Simulation summary

single Zr_Ru defect on a site 3.9 Å under the stepped (10-15) surface of Ru by rev-vdW-DF2 → z(Zr) − z(top atoms of clean surface) -3.81 Å, distance of Zr from the ideal lattice position 0.08 Å, shortest Zr–Ru distance 2.69 Å, Bader net atomic charge Q(Zr) 1.43 e, maximum displacement of the host atoms 0.16 Å